| compound | symmetry | system | functional | remark | electron affinity [eV] |
|---|---|---|---|---|---|
| (110) full-Heusler Ba2AuSb surface | - | 8.6 Å thick film | HISS | - | 2.55 |
| In2SiS3 | P-1 | sheet, 2 layers | HISS | - | 2.74 |
| (010) ordered In0.5Ga0.5As0.5Sb0.5 surface | Cm | 6.5 Å thick film | DFT-LDA | - | 4.71 |
| (010) LiFeAl2O6 surface | C2/m | 4.2 Å thick film | HSE06 hybrid DFT | not the ground state | 4.79 |
| (010) ordered Sn0.5Si0.5O2 surface | Cmmm | 12.9 Å thick film | r2SCAN meta-GGA | - | 5.37 |
| HNiOCl | P63mc | (11-20) surface, 6.6 Å film | HISS | - | 3.19 |
| PbO2 | - | (110)-oriented slab, ~9 Å thick, outermost O replaced by Se | HSE06 hybrid DFT | - | 5.70 |
| (010) ordered SnSe0.25Te0.75 surface | P2/c | 8.8 Å thick film | r2SCAN meta-GGA | - | 3.99 |
| (110) ordered Mg0.5Zn0.5Te surface | I-42d | 11.1 Å thick film | HSE06 hybrid DFT | - | 3.08 |
| (001) PdNi4S8 surface | F-43m | 4.7 Å thick film | r2SCAN+rVV10 | - | 5.43 |
| (110) SrSnO3 surface | Cmcm | 9.2 Å thick film | AM05 | - | 2.78 |
| (001) SrCoGe2O6 surface | C2/c | 7.9 Å thick film | DFT (PBEsol) | - | 4.03 |